Computed values

| Formula | Case | Theory | Mg-C bond length (bond that breaks during the reaction) [Å] | Mayer bond order for the magnesium–carbon bond that undergoes cleavage in the reaction | Al-Cl bond length (bond that breaks during the reaction) [Å] | Mayer bond order for the aluminum–chlorine bond that undergoes cleavage in the reaction | r_Mg–Cl (bond formed during the reaction) [Å] | MBO(Mg–Cl) for the bond formed during the reaction |
|---|---|---|---|---|---|---|---|---|
| an intermediate of the gas-phase ligand exchange MgCp2 + AlCl3 → MgCpCl + AlCpCl2 | singlet, with both the old and the new bonds | ωB97X-D3(BJ) | 2.50 | 0.37 | 2.19 | 0.82 | 2.45 | 0.40 |